Computed values

formula  system  functional  remark  energy of the initial state relative to the neutral passivated site alone and H2O in the gas [eV]
Ga dangling bond back-bonded to three N atoms near the interface of SiO2 on the polar faces of Al0.25Ga0.75N  0.6 Å into the Al0.25Ga0.75N from interface 1, the metal face, (0001), of Al0.25Ga0.75N against SiO2, total charge 0, reaction: among the atoms of Ga-Cl + H2O, a step that breaks Al-Cl and forms Al-O  RPBE  one path at one site in one model; may include a change elsewhere in the stack; the reactants have a lower arrangement; not checked against measurements  0.74